Q: What does r2SCAN meta-GGA give for Hf2AsPS2 [Imm2, orthorhombic] (remark: metallic, and in good metals electrons carry most of the heat)?
A: The Pugh's ratio B/G is 1.50, the compressional wave velocity is 5.33 km s⁻¹, the transverse acoustic velocity is 3.17 km s⁻¹, the average sound velocity is 3.51 km s⁻¹, the Θ_D is 396 K and the minimum lattice thermal conductivity is 0.94 W/m·K.